Computed values

monoclinic O₂Zr, Al–Ta defect pair (AlZr–TaZr), charge +1, spin 1/2, about C1 symmetry, nucleus: Zr with 7 O at 2.04 to 2.31 Å, 2.31 Å from the atom with the most spin | PBEsol on HSE06 geometries (remark: a lower, rearranged state exists) | quadrupole coupling eQVzz/h of ⁹¹Zr: -33.1 MHz | net spin on the atom (in its Voronoi cell): -0.012 electrons